Simulation summary

Fe6Ge2Si (space group #189) / DFT-r2SCAN / ρ × λ (worst axis): 28.3 ×10⁻¹⁶ Ω m² / current spin polarization: 69 %
Bi2Pt2Pd3 (space group #12) / DFT-r2SCAN / ρ × λ (worst axis): 17.6 ×10⁻¹⁶ Ω m²